Computed values

| Formula | Symmetry | Case | Theory | Computed Eg [eV] |
|---|---|---|---|---|
| Ag4MoO4 | P21/c | no spin | r²SCAN | 0.00 |